AuLi2AsSe4 (P-42m), on the lattice of AuLi2AsS4 by HSE06 (remark: doubtful: the step to a band edge, which was taken from another method's bands, may not hold here) => computed smallest direct gap 0.782 eV
GeHfO$_4$ (P6$_3$mc) by GW (G0W0@PBE) => computed smallest direct gap 6.926 eV